Simulation summary

r2SCAN ΔSCF on r2SCAN+rVV10 geometries predicts that a surface Co atom (bonded to 9 Co, and to C of the adsorbate; 0.1 Å above the adsorbate-free surface's top heavy atom) beside intact adsorbed W(CO)6 on bare Co(0001) slab (surface coverage 1.19 nm⁻²) (remark: its lab check passed, but had no case like this; its calibration, in a metal, may not carry over; at best metastable, as a reacted form is lower; about the mean of a spin-split line) has a Co 2p3/2 binding energy (referenced to the Fermi level, calibrated to one measured line) of 778.48 eV.